DFT results

Calculations on electron transport in Ca2MgO3 (space group Immm) with HSE06 with spin–orbit coupling yield a highest power factor over relaxation time (300 K) of 10 ×10¹⁰ W/(m K² s), a highest power factor over relaxation time (600 K) of 34 ×10¹⁰ W/(m K² s) and a highest power factor over relaxation time (900 K) of 62 ×10¹⁰ W/(m K² s).
With DFT (r2SCAN), we obtain for BaCa2RhO5 (space group Immm) a net moment of 0.00 μB/atom.